Calculations on BaSrGeTe5 (P1) with HSE (remark: doubtful: it includes the strain energy of another functional's geometry) yield a formation energy from the elements of -0.92 eV per atom.

With GGA-PBEsol, we obtain for monoclinic V2GaAlO8 (Cm) a static ε_r of 31.1.

Calculations on tetragonal Ag3ZrSc2 (P4/mmm) (with the lattice vectors of Sc2ZrPd3) with HSEsol yield a calculated bandgap energy of 0.00 eV.

With r²SCAN, we obtain for tetragonal Ca2LiPSe (P4/mmm) (-4.5% (001) biaxial strain, out-of-plane dimension fixed) (remark: without LO-TO splitting) a highest Γ-point phonon frequency of 709 1/cm.